Simulation summary

Q: What does PBEsol+DMFT give for MnGaGe in P4/nmm (-2.4% uniaxial strain along [100], other dimensions held)?
A: The largest lasting moment of a d shell in the paramagnet is 2.310 μB and the largest instantaneous moment of a d shell is 2.830 μB.

Q: What does PBEsol+DMFT give for Cu3GaS4 in I-42m?
A: The largest lasting moment of a d shell in the paramagnet is 0.034 μB, the largest instantaneous moment of a d shell is 0.484 μB and the mass enhancement of the quasiparticles is 1.031.

Q: What does PBEsol+DMFT give for Mo6AlGe in Pm-3?
A: The largest lasting moment of a d shell in the paramagnet is 0.025 μB, the largest instantaneous moment of a d shell is 1.752 μB and the mass enhancement of the quasiparticles is 1.102.

Task: estimate the PBEsol+DMFT result for VMo2N3 in R32.
Answer: largest lasting moment of a d shell in the paramagnet 0.183 μB, largest instantaneous moment of a d shell 1.709 μB and mass enhancement of the quasiparticles 1.181

Q: What does PBEsol+DMFT give for Ba2NiTeO6 in Fm-3m (remark: not the ground state)?
A: The largest lasting moment of a d shell in the paramagnet is 1.868 μB and the largest instantaneous moment of a d shell is 1.905 μB.

Task: estimate the PBEsol+DMFT result for Ni2In3 in P-3m1.
Answer: largest lasting moment of a d shell in the paramagnet 0.037 μB, largest instantaneous moment of a d shell 0.952 μB and mass enhancement of the quasiparticles 1.216

Q: What does PBEsol+DMFT give for Mg2NbO3 in Immm (lattice fixed to that of Mg2VO3)?
A: The largest lasting moment of a d shell in the paramagnet is 0.903 μB, the largest instantaneous moment of a d shell is 1.791 μB and the mass enhancement of the quasiparticles is 2.322.

Q: What does PBEsol+DMFT give for LaRh2B2N in I4/mmm?
A: The largest lasting moment of a d shell in the paramagnet is 0.000 μB, the largest instantaneous moment of a d shell is 1.226 μB and the mass enhancement of the quasiparticles is 1.030.

Task: estimate the PBEsol+DMFT result for L12 VPt3.
Answer: largest lasting moment of a d shell in the paramagnet 1.352 μB, largest instantaneous moment of a d shell 2.217 μB and mass enhancement of the quasiparticles 2.082

Task: estimate the PBEsol+DMFT result for A15 Ti3Pt.
Answer: largest lasting moment of a d shell in the paramagnet 0.204 μB, largest instantaneous moment of a d shell 1.643 μB and mass enhancement of the quasiparticles 1.209

Q: What does PBEsol+DMFT give for Sc2TaNbGe2 in P-4m2?
A: The largest lasting moment of a d shell in the paramagnet is 0.112 μB, the largest instantaneous moment of a d shell is 1.705 μB and the mass enhancement of the quasiparticles is 1.019.

Q: What does PBEsol+DMFT give for Ti2WAl3 in P2/m?
A: The largest lasting moment of a d shell in the paramagnet is 0.158 μB, the largest instantaneous moment of a d shell is 1.624 μB and the mass enhancement of the quasiparticles is 1.131.

Q: What does PBEsol+DMFT give for Al2Co3RhNi2 in Fmmm?
A: The largest lasting moment of a d shell in the paramagnet is 0.927 μB, the largest instantaneous moment of a d shell is 1.615 μB and the mass enhancement of the quasiparticles is 2.228.

Task: estimate the PBEsol+DMFT result for Ti3Te in P6_3/mmc.
Answer: largest lasting moment of a d shell in the paramagnet 0.322 μB, largest instantaneous moment of a d shell 1.689 μB and mass enhancement of the quasiparticles 1.333

Q: What does PBEsol+DMFT give for rutile VO2 in P42/mnm?
A: The largest lasting moment of a d shell in the paramagnet is 0.647 μB, the largest instantaneous moment of a d shell is 1.572 μB and the mass enhancement of the quasiparticles is 2.012.

Task: estimate the PBEsol+DMFT result for HfMoB2 in Amm2.
Answer: largest lasting moment of a d shell in the paramagnet 0.044 μB, largest instantaneous moment of a d shell 1.708 μB and mass enhancement of the quasiparticles 1.055

Q: What does PBEsol+DMFT give for MnAg2AuS4 in I-42m?
A: The largest lasting moment of a d shell in the paramagnet is 2.822 μB and the largest instantaneous moment of a d shell is 3.225 μB.

Task: estimate the PBEsol+DMFT result for LaNiGa5 in P4/mmm.
Answer: largest lasting moment of a d shell in the paramagnet 0.038 μB, largest instantaneous moment of a d shell 0.999 μB and mass enhancement of the quasiparticles 1.050

Task: estimate the PBEsol+DMFT result for MgTiAu2Si2 in P-6m2 (lattice fixed to that of MgScAu2Si2).
Answer: largest lasting moment of a d shell in the paramagnet 0.270 μB, largest instantaneous moment of a d shell 1.649 μB and mass enhancement of the quasiparticles 1.231

Task: estimate the PBEsol+DMFT result for MgVSi in P4/nmm (at 4 GPa).
Answer: largest lasting moment of a d shell in the paramagnet 0.252 μB, largest instantaneous moment of a d shell 1.886 μB and mass enhancement of the quasiparticles 1.300

Task: estimate the PBEsol+DMFT result for Hf3NbC2N2 in P-6m2.
Answer: largest lasting moment of a d shell in the paramagnet 0.032 μB, largest instantaneous moment of a d shell 1.588 μB and mass enhancement of the quasiparticles 1.023

Q: What does PBEsol+DMFT give for AgMnInSe3 in P1?
A: The largest lasting moment of a d shell in the paramagnet is 4.753 μB and the largest instantaneous moment of a d shell is 4.780 μB.

Q: What does PBEsol+DMFT give for HfCoZn in Cmcm (ε_[100] = -0.75%, uniaxial)?
A: The largest lasting moment of a d shell in the paramagnet is 0.091 μB, the largest instantaneous moment of a d shell is 1.394 μB and the mass enhancement of the quasiparticles is 1.161.

Q: What does PBEsol+DMFT give for CoRh2Pt in I-4m2?
A: The largest lasting moment of a d shell in the paramagnet is 1.348 μB, the largest instantaneous moment of a d shell is 1.843 μB and the mass enhancement of the quasiparticles is 2.337.